At the PET-MAD-S 1.6 (machine-learned potential) level, CaMoSe4 (I4_1/a) shows a G_VRH of 13.64 GPa, a VRH Young's modulus of 36.52 GPa, a C11 of 62.86 GPa, a C12 of 29.41 GPa, a C13 of 28.02 GPa and a C33 of 46.91 GPa. At the SevenNet-l3i5 (machine-learned potential) level, YCo2NiGa4 (R-3m) shows a G_VRH of 34.51 GPa, a VRH Young's modulus of 93.53 GPa, a C11 of 193.0 GPa, a C12 of 95.84 GPa, a C13 of 73.72 GPa and a C33 of 127.5 GPa. According to SevenNet-0 (machine-learned potential), KUF6 (R-3) has a G_VRH of 3.36 GPa, a VRH Young's modulus of 9.34 GPa, a C11 of 24.73 GPa, a C12 of 15.10 GPa, a C13 of 6.42 GPa and a C33 of 25.11 GPa. At the SevenNet-l3i5 (machine-learned potential) level, CeAu6Si2 (P4/mmm) shows a G_VRH of 10.51 GPa, a VRH Young's modulus of 30.48 GPa, a C11 of 114.8 GPa, a C12 of 80.93 GPa, a C13 of 103.3 GPa and a C33 of 145.1 GPa. According to PET-OMat-S (machine-learned potential), Ta5Al (C2/m) has a G_VRH of 50.76 GPa, a VRH Young's modulus of 138.4 GPa, a ν_H of 0.363, a speed of sound (longitudinal, polycrystalline) of 4.058 km s⁻¹, a polycrystalline shear wave velocity of 1.883 km s⁻¹ and an elastic-constant Debye temperature T_D of 240.9 K. At the PET-MAD-S 1.6 (machine-learned potential) level, Cs2PdF6 (Fm-3m) shows a G_VRH of 17.24 GPa, a VRH Young's modulus of 39.24 GPa, a C11 of 41.41 GPa, a C12 of 6.38 GPa, a C44 of 17.07 GPa and a ν_H of 0.138. According to PET-OMat-S (machine-learned potential), Ta2Co3Al (P4/mmm) has a G_VRH of 65.24 GPa, a VRH Young's modulus of 176.1 GPa, a C11 of 258.3 GPa, a C12 of 145.1 GPa, a C13 of 170.6 GPa and a C33 of 275.3 GPa. According to PET-OMat-S (machine-learned potential), NbGe7C8 (P3m1) has a G_VRH of 108.9 GPa, a VRH Young's modulus of 267.3 GPa, a C11 of 337.7 GPa, a C12 of 86.93 GPa, a C13 of 60.03 GPa and a C33 of 380.3 GPa. At the rigid-ion Morse (force field) level, ordered Sn0.5Ge0.5O2 (Cmmm) shows a G_VRH of 136.7 GPa, a VRH Young's modulus of 346.2 GPa, a ν_H of 0.267, a speed of sound (longitudinal, polycrystalline) of 8.040 km s⁻¹, a polycrystalline shear wave velocity of 4.535 km s⁻¹ and an elastic-constant Debye temperature T_D of 683.0 K. At the PET-MAD-S 1.6 (machine-learned potential) level, Pd5AuBi (P4/mmm) shows a G_VRH of 38.32 GPa, a VRH Young's modulus of 104.9 GPa, a C11 of 166.6 GPa, a C12 of 111.4 GPa, a C13 of 119.0 GPa and a C33 of 170.9 GPa. At the PET-OMAD-S (machine-learned potential) level, ordered Sn0.5Si2.5N4 (F-43m) shows a G_VRH of 188.2 GPa, a VRH Young's modulus of 460.9 GPa, a C11 of 431.8 GPa, a C12 of 201.7 GPa, a C44 of 261.9 GPa and a ν_H of 0.224. According to PET-OMat-S (machine-learned potential), Pd4Cu3Sn2 (C2/m) has a G_VRH of 38.75 GPa, a VRH Young's modulus of 106.3 GPa, a ν_H of 0.372, a speed of sound (longitudinal, polycrystalline) of 4.313 km s⁻¹, a polycrystalline shear wave velocity of 1.946 km s⁻¹ and an elastic-constant Debye temperature T_D of 262.6 K.